Calculated properties

* Al3La4O10 (I4/mmm, No. 139): r2SCAN bulk modulus K 195 GPa
* Bi2La2Ca (Pnma, No. 62), no spin: r2SCAN ΔE_f -1.0 eV atom⁻¹
* L12 ZrIr3 (Pm-3m), (111) surface: r2SCAN work function φ 4.7 eV
* PbNi2Sc2(101) surface (Cmmm, No. 65), no spin: r2SCAN work function φ 3.8 eV